Computed values

Calculations on Cd-doped GaAlAs2 (P-4m2, 6.25% of Ga sites substituted, 6.8×10²⁰ cm⁻³) (ordered alloy, periodic array of neutral dopants, at the undoped r2SCAN lattice, no spin-orbit coupling) with HSE06 on r²SCAN geometries (remark: this method missed its lab check) yield a rise of the absorption edge of 0.232 eV, an optical effective mass of the holes of 0.494 m_e and a unscreened plasma energy of 1.38 eV.
Calculations on CH3CH2OH* → CH3CHOH* + H* on Mo(110) precovered with 10.7 CO/nm² (1.12 nm² cell) with optB88-vdW//rev-vdW-DF2 (remark: not checked against measurements; includes a transfer of charge that depends on the cell, and is probably overstated) yield a reaction energy (each species adsorbed separately) of 0.10 eV.
Calculations on AlCl2 adsorbed on the Al/Ru-terminated RuAl(110) surface with r²SCAN+rVV10//rev-vdW-DF2 (remark: the same calculation in rev-vdW-DF2 missed its lab check; the slab's lower magnetic state isn't used) yield a formation energy (against Al(s), HCl(g) and H2(g)) of -4.13 eV.
With HSE, we obtain for oxygen vacancy (V_O) close to the interface between amorphous La2O3 and amorphous SiO2 (3.3 Å into the amorphous SiO2 from interface 1, at a site bonded to 2 Si, Fermi level at the VBM of amorphous La2O3, against O2 molecules) (remark: one site in one model; not checked against measurements) a formation energy (charge +2) of 4.60 eV, a formation energy (charge +1) of 5.73 eV, a formation energy (charge 0) of 6.00 eV and a formation energy (charge -1) of 10.25 eV.
With r²SCAN, we obtain for an O atom (neighbours Zn at 1.77 Å (which has 2 O), Zn at 1.91 Å (4 O), Zn at 1.92 Å (4 O); 3.07 Å from the defect) at an O vacancy (charge +2; the missing O was bonded to 1 Ga and 2 Zn; nearest metals Ga at 1.8 Å, Zn at 2.1 Å, Zn at 2.5 Å, Zn at 3.2 Å and Zn at 3.6 Å) in amorphous Ga-Zn oxide (Ga:Zn = 1:5) (remark: such values missed their lab check; a learned potential made the glass; the sign means little, as η is near 1) a quadrupole coupling C_Q of ¹⁷O of 3.66 MHz and a field-gradient asymmetry η of 0.99.
With PBEsol on r²SCAN geometries, we obtain for Cu diffusing by the vacancy mechanism in purple plague (No. 225) (on Al's site, paired with a vacancy of Al) (remark: the same calculation in r2SCAN missed its lab check; an upper bound) an activation energy of diffusion at a fixed vacancy concentration of 0.91 eV.
Calculations on interstitial F in amorphous Ga-Zn oxide (Ga:Zn = 5:1) (at a site where it rests at charge -1 as a fluoride ion, with F bonded to Ga at 1.96 Å, Ga at 2.03 Å, Fermi level at the conduction band minimum, against ½F2) with HISS (remark: a learned potential made the glass; not checked against measurements; one site in one model; includes a lasting rearrangement of the glass) yield a formation energy (charge -1) of -4.12 eV.
Calculations on a C atom (bonded to 2 H, C and S) of intact adsorbed EtSH on pristine In0.5Ga0.5As (110) facet (coverage 0.69 per nm²) with HSE06 ΔSCF on r²SCAN+rVV10 geometries (remark: its lab check passed, but had no case like this; the alloy is an ordered stand-in) yield a core-level C 1s binding energy (from the vacuum level of the adsorbate-free surface, calibrated to one measured line) of 290.57 eV.
With optB88-vdW//rev-vdW-DF2, we obtain for Hf(CH3O)(MeCp)2 adsorbed on Si-terminated HfSi(210) (axes b < c < a) (remark: the same calculation in rev-vdW-DF2 missed its lab check) a formation energy (against Hf(s), CH4(g), H2O(g) and H2(g)) of 8.29 eV.
With CCSD(T)//ωB97X-D3(BJ), we obtain for the gas-phase reaction WBr3Cl2 + HCl → WBr2Cl3 + HBr (remark: the same calculation in ωB97M-V missed its lab check on transition metals' reaction enthalpies; strong spin-orbit coupling is left out) a reaction enthalpy at 298 K of 5.6 kJ/mol.
With r²SCAN+rVV10, we obtain for Pd_2 on clean TiC(100) (lowest form found, unreacted with the surface) (remark: this method missed its lab check) a binding energy per atom against isolated adatoms (positive if bound) of 0.21 eV, an energy to detach one atom as an isolated adatom of 0.43 eV and a binding energy per atom against free atoms (positive if bound) of 3.74 eV.
With HSE06 on r²SCAN geometries, we obtain for an O atom (bonded to 1 In and 2 Ga; 3.20 Å from the defect) at an O vacancy (charge +2; the missing O was bonded to 3 Ga; nearest metals Ga at 2.4 Å, Ga at 2.8 Å, Ga at 2.9 Å, Ga at 3.2 Å and Ga at 3.3 Å) in amorphous multicomponent oxide with In, Ga and Zn cations in a mole ratio of 1:4:1 (remark: such values missed their lab check; a learned potential made the glass; includes a lasting rearrangement of the glass) a quadrupole coupling C_Q of ¹⁷O of 5.42 MHz.
With transition-state theory on r²SCAN+rVV10, we obtain for the reaction B(C2H5)3(g) + H* → B(C2H5)2* + C2H6(g) (exchange with a surface group; the molecule's C atom bonds to the surface group's H atom, and the rest of the molecule stays on the surface) at a surface Ga atom on H-covered GaN(0001) (H on three top atoms in four, 1.05 nm² cell) (remark: not checked against measurements; a lower path may exist) a log10 of the rate constant of crossing the barrier in s⁻¹ (from the adsorbed state, 700 °C) of 3.7, a log10 of the rate constant of crossing the barrier in s⁻¹ (from the adsorbed state, 900 °C) of 5.2 and a log10 of the rate constant of crossing the barrier in s⁻¹ (from the adsorbed state, 1100 °C) of 6.3.
With optB88-vdW//rev-vdW-DF2, we obtain for the reaction [RhCl(CO)2]2(g) → 2 Rh(s) + 2 C(s) + 2 CO2(g) + Cl2(g) (remark: this method missed its lab check, putting depositions too far uphill) an electronic reaction energy of 0.19 eV, a reaction free energy with each gas at 1 bar (200 °C) of -0.68 eV, a reaction free energy with each gas at 1 bar (300 °C) of -0.85 eV and a reaction free energy with each gas at 1 bar (400 °C) of -1.02 eV.
Calculations on C on As's site next to Ga on As's site in zinc-blende GaAs (F-43m) (charge +1, Cs symmetry, local vibrational mode: the highest of 3) with r²SCAN (remark: the structure may be metastable in r2SCAN; the ground state's spin is unsure) yield a harmonic wavenumber of 575 cm-1, a harmonic wavenumber (64-site cell, one k-point) of 591 cm-1 and a harmonic wavenumber (¹³C in place of ¹²C at the defect's C) of 554 cm-1.
With HSE06 on r²SCAN geometries, we obtain for an O atom (bonded to 1 In, 2 Ga and 1 Zn; 2.61 Å from the defect) at an O vacancy with one H 2.3 Å away (charge -1; as H on metal; the missing O was bonded to 2 In and 2 Zn; the metals nearest to the vacant site are Zn at 1.6 Å, In at 1.8 Å, Zn at 1.9 Å, In at 2.3 Å and Ga at 3.4 Å) in a-InGaZnO4 (cooling rate 270 K/ps) (remark: such values missed their lab check; a learned potential made the glass; it may ionize in a larger cell; metals trap two of the electrons, and in HSE06 such forms are almost never as stable as charge +1; the sign means little, as η is near 1) a quadrupole coupling C_Q of ¹⁷O of -2.24 MHz.
With r²SCAN+rVV10, we obtain for SiMe3Cl adsorbed on AlN(10-10), with one OH on each top Al and one H on each top N (coverage 1.08 per nm², intact) (remark: not checked against measurements; the surface is metastable, as it has a lower form) an adsorption energy (negative if bound) of -0.48 eV.
With r²SCAN, we obtain for the Σ3 (111)[1-10] symmetric tilt CSL boundary in CsCl-type NiAl with Al substituted by Ge (one solute atom per 0.57 nm²) (remark: not checked against measurements) a segregation energy from a substitutional site in bulk NiAl (negative if bound) (most stable site) of -0.32 eV.
With HSE06-D3(BJ)//r²SCAN+rVV10, we obtain for the reaction O-H* + (O)2Zr(NMe2)2* → (O)3Zr(NMe2)* + HNMe2 (later ligand exchange; following O-H* + Zr(NMe2)4 → O-Zr(NMe2)3* + HNMe2 and then O-H* + O-Zr(NMe2)3* → (O)2Zr(NMe2)2* + HNMe2; the grafted Zr is bonded to three O of the surface) on (001) surface of monoclinic HfO2, hydroxylated with 7.6 bridging OH per nm² (1.06 nm² cell) (remark: not checked against measurements; may be largely strain) a reaction energy (to the separated products) of 0.78 eV, a reaction energy (to the adsorbed products, before desorption) of -0.40 eV and a desorption energy of the gaseous product of 1.18 eV.
Calculations on a surface Cl atom (bonded to C of the adsorbate; 2.0 Å above the adsorbate-free surface's top heavy atom) beside reacted C2H2 (turned into C2H2Cl (with Cl from the slab, on Si)) on Cl-terminated Si(100)-(2×1) (one Cl per dimer atom) (coverage 0.85 per nm²) with PBEsol ΔSCF on r²SCAN+rVV10 geometries (remark: other products may be lower) yield a core-level Cl 2p3/2 binding energy (from the vacuum level of the adsorbate-free surface, calibrated to one measured line) of 205.16 eV.
Calculations on the F–Hf complex (F_O–Hf_Al) in theta-alumina (in its lowest form at each charge) with HSE (remark: not checked against measurements) yield a relaxation volume (charge 0) of 13.5 Å³, a slope of the formation energy with tensile biaxial strain in the (001) plane (charge 0) of -285 meV/% and a slope of the formation energy with tensile strain under uniaxial stress along [100] (charge 0) of -100 meV/%.
Calculations on a Zn atom (bonded to 4 O at 1.90 to 2.02 Å) in a-Ga-Zn-O (cation ratio Ga:Zn = 1:2) (defect-free, quenched sample 6) with LAK on r²SCAN geometries (remark: such values missed their lab check; a learned potential made the glass) yield a quadrupole coupling C_Q of ⁶⁷Zn of 30.9 MHz.
With r²SCAN, we obtain for zinc interstitial in amorphous MgSiO3 (charge +2, Fermi level at mid-gap, mean over cells' lowest sites) (remark: not checked against measurements; a learned potential made the glass) a solution energy (against bulk Zn) of -0.22 eV and a solution energy (against a free Zn atom) of -1.70 eV.
With rev-vdW-DF2 on r²SCAN+rVV10 geometries, we obtain for the reaction Si-O + CH3OH → Si-OCH3 + H-O of one molecule with one Si-O bond in amorphous SiOCN with 11% H (modelled as Si40O40N18C10H14) (at the bond with the lowest transition state found) (remark: barely checked against measurements; the glass is a bond-switching model; probably about 0.2 eV too low, to judge by coupled cluster on molecules) an activation barrier (from the molecule's lowest state beside the bond) of 0.81 eV.